Simulation summary

Mg₂Zn₃HgO₆ (space group C2) by DFT (r2SCAN) → enthalpy of formation -1.73 eV per atom
V₄ReMo₃ (space group Fmmm) by hybrid DFT (HSE06) → enthalpy of formation -0.22 eV per atom